DFT results

Calculations on a Ga atom (bonded to 4 O; 3.80 Å from the defect) at interstitial H (charge -1; as a hydroxyl; nearest metals Zn at 2.6 Å, In at 2.6 Å, In at 2.7 Å, Ga at 3.0 Å and In at 3.4 Å) in a-InGaZnO4 (cooling rate 270 K/ps) with LAK on r2SCAN geometries (remark: such values missed their lab check; a learned potential made the glass; metals trap two of the electrons, and in HSE06 such forms are almost never as stable as charge +1) yield a quadrupole coupling C_Q of ⁷¹Ga of -15.4 MHz.
Calculations on a Ga atom (bonded to 4 O and 1 H; to 5 O without the defect; 1.82 Å from the defect) at an O vacancy holding two H (charge 0; as two H on metals; the missing O was bonded to 1 Ga and 3 Zn; nearest metals Ga at 1.8 Å, Zn at 2.0 Å, Zn at 2.2 Å, Zn at 2.2 Å and Ga at 3.0 Å) in amorphous In-Ga-Zn oxide (In:Ga:Zn = 1:3:2) with r2SCAN meta-GGA (remark: such values missed their lab check; a learned potential made the glass) yield a quadrupole coupling C_Q of ⁷¹Ga of 20.4 MHz and a field-gradient asymmetry η of 0.56.